Simulation summary

MS-PBEl predicts that Zr₃Rh₂PdAl₃ [#189] has a heat of formation of -0.91 eV per atom.

DFT (LDA) predicts that Sr4MgZnSb4 [Cm] (remark: doubtful: it includes the strain energy of another functional's geometry) has a heat of formation of -0.90 eV per atom.

r2SCAN-L predicts that ZrFeNi3Pd [R3m] (remark: doubtful: it includes the strain energy of another functional's geometry) has a heat of formation of -0.24 eV per atom.

rSCAN gives lithium aluminum selenide (LiAlSe₂) [#122] a heat of formation of -1.27 eV per atom.

rMS-RPBEl gives TiTaNb₂C₃ [#160] (remark: doubtful: it includes the strain energy of another functional's geometry) a heat of formation of -0.65 eV per atom.

optB86b-vdW predicts that MoRu₆ [#12] (remark: doubtful: it includes the strain energy of another functional's geometry) has a heat of formation of 0.08 eV per atom.

DFT (PBEsol) predicts that Sr₆Hg₄SnGe₃ [#5] has a heat of formation of -0.54 eV per atom.

r2SCAN+SOC gives Y₅SbBi₄ [#71] (remark: doubtful: it includes the strain energy of another functional's geometry) a heat of formation of -1.18 eV per atom.

hybrid DFT (HSE06) predicts that Mg2AuGaSe4 [I-42m] has a heat of formation of -0.92 eV per atom.

hybrid DFT (HSE06) gives ordered Hg₀.₄Zn₀.₆Se [#44] a heat of formation of -0.64 eV per atom.

DFT (r2SCAN) predicts that Be3ZnTe2S2 [Cmm2] has a heat of formation of -0.72 eV per atom.

DFT (LDA) gives lead monoxide (PbO) [#19] (remark: doubtful: it includes the strain energy of another functional's geometry) a heat of formation of -1.29 eV per atom. In the lab, PbO (litharge, P4/nmm) shows a formation enthalpy of -217.3 kJ/mol (298 K).

rev-vdW-DF2 gives Ti2Br3ClI2 [Pm] a heat of formation of -1.44 eV per atom.

DFT (PBEsol) predicts that Ta₂Nb₂Se₃S₃ [#6] has a heat of formation of -1.01 eV per atom.

DFT (LDA) gives HfIrRhSn [I-4m2] (remark: doubtful: it includes the strain energy of another functional's geometry) a heat of formation of -0.75 eV per atom.

DFT (r2SCAN) gives Pt4Te3Se5 [Pm] (remark: doubtful: it includes the strain energy of another functional's geometry) a heat of formation of -0.35 eV per atom.

PET-OMat-S (machine-learned potential) gives Co₈Fe₄SiGe₃ [#221] a heat of formation of -0.15 eV per atom.

MACE-MPA-0+D3(BJ) (machine-learned potential) gives InAl₂GaP₃Sb [#6] a heat of formation of -0.28 eV per atom.

r2SCAN+D4 gives Mg2Cd3O5 [Imm2] (remark: doubtful: it includes the strain energy of another functional's geometry) a heat of formation of -1.89 eV per atom.

SevenNet-l3i5+D3(BJ) (machine-learned potential) gives In₃Ga₂N₂Sb₃ [#5] a heat of formation of 0.09 eV per atom.

PET-OMAD-S (machine-learned potential) gives IrBiS [P213] a heat of formation of -0.32 eV per atom.

PET-OMat-S (machine-learned potential) gives Pd₆Al₅ [#71] a heat of formation of -0.81 eV per atom.

DFT (LDA) predicts that BaRhB [#129] (remark: doubtful: it includes the strain energy of another functional's geometry) has a heat of formation of -0.37 eV per atom.

DFT (r2SCAN) gives Y₃Cu₂Al [#123] a heat of formation of -0.32 eV per atom.

r2SCAN+rVV10 gives 4Ha-tantalum diselenide a heat of formation of -0.93 eV per atom.

DFT (r2SCAN) gives RhNiCuZn [#216] a heat of formation of -0.11 eV per atom.

hybrid DFT (HSE06) predicts that Pt₅Ag₆ [#12] (remark: doubtful: it includes the strain energy of another functional's geometry) has a heat of formation of -0.03 eV per atom.

PET-OMat-S (machine-learned potential) predicts that Ag₇CuAu [#8] has a heat of formation of 0.00 eV per atom.

hybrid DFT (HSE06) gives La₄Al₃GaO₁₂ [#2] a heat of formation of -3.28 eV per atom.

PET-MAD-S 1.6 (machine-learned potential) gives ordered Si₁.₅Ge₀.₅C [#8] a heat of formation of 0.30 eV per atom.

DFT (PBEsol) predicts that ScIn₂Ga₄AlAs₈ [#6] has a heat of formation of -0.31 eV per atom.

PET-OMat-S (machine-learned potential) predicts that Nb2Ru3Al [P4/mmm] has a heat of formation of -0.43 eV per atom.